| Compound | System | Functional | Remark | Result |
|---|---|---|---|---|
| germanium-doped c-BN (F-43m) (Ge on 1.56% of N sites, 1.3×10²¹ Ge atoms per cm³) | ordered doping, neutral 3m-symmetry centers, lattice parameters constrained to undoped r2SCAN values, excluding spin-orbit coupling | HSE06 on r²SCAN geometries | not checked against measurements; another form is close in energy, and other methods may prefer it | dopant scattering potential for holes (rms matrix element times cell volume, between states 0.75 Å⁻¹ apart and 0.30 eV from the band edge) 16 eV Å³ |
| InAlP2 in the P-4m2 structure with 12.5% Be occupancy of the Al sublattice (1.4×10²¹ cm⁻³) | periodically doped ordered alloy, neutral impurities, r2SCAN cell parameters from before doping, excluding SOC | HSE06 on r²SCAN geometries | not checked against measurements | dopant scattering potential for holes (rms matrix element times cell volume, between states 0.78 Å⁻¹ apart and 0.21 eV from the band edge) 36 eV Å³ |
| P-4m2 GaAlAs2 with 6.8×10²⁰ Zn atoms/cm³ occupying 6.25% of the Ga positions | periodically doped ordered alloy, neutral impurities, r2SCAN cell parameters from before doping, excluding SOC | HSE06 on r²SCAN geometries | not checked against measurements | dopant scattering potential for holes (rms matrix element times cell volume, between states 0.55 Å⁻¹ apart and 0.21 eV from the band edge) 9 eV Å³ |